Simulation summary

| Compound | Space group | System | Theory | Remark | Smallest-magnitude principal value of the ¹³C hyperfine tensor [MHz] | Intermediate-magnitude principal value of the ¹³C hyperfine tensor [MHz] | Principal ¹³C hyperfine coupling constant of largest magnitude [MHz] | Core spin-polarisation contribution to the ¹³C Fermi contact term [MHz] |
|---|---|---|---|---|---|---|---|---|
| 4H-CSi | - | gallium dopant on a silicon site paired with interstitial carbon, 4H polytype, charge 0, spin 1/2, on the quasi-cubic site of Si, about Cs symmetry, nucleus: C with 3 Si at 1.85 to 1.86 Å and 1 Ga at 1.96 Å, 2.86 Å from the atom with the most spin, mean of 2 alike | HSE | - | 6.99 | 7.25 | 10.6 | -0.53 |
| wurtzite AlN | P63mc | C on N's site next to Mg on Al's site, charge +1, spin 1/2, about C1 symmetry, nucleus: C with 1 N at 1.59 Å, 3 Al at 1.93 to 2.25 Å and 1 Mg at 2.37 Å, part of the defect and with the most spin | HSE | this charge is never the stable one | 1.55 | 2.97 | 186 | -69.9 |
| C | Fd-3m | S on C's site next to S on C's site, charge +1, spin 1/2, about C2h symmetry, nucleus: C with 4 C at 1.52 to 1.56 Å, 2.91 Å from the atom with the most spin, mean of 4 alike | HSE | - | 10.6 | 10.8 | 12.1 | 0.10 |
| alpha-quartz O2Si | - | carbon dopant on a silicon site paired with sodium in an interstitial position, charge 0, spin 1/2, about C1 symmetry, nucleus: C with 3 O at 1.32 to 1.38 Å, part of the defect and with the most spin | HSE | - | 396 | 397 | 612 | -73.6 |
| BN | F-43m, #216 | carbon dopant on a boron site paired with a sulfur dopant on a nitrogen site, charge +1, spin 1/2, about C3v symmetry, nucleus: C with 3 N at 1.46 Å and 1 S at 1.99 Å, part of the defect and with the most spin | HSE | - | 49.2 | 49.2 | 247 | -82.2 |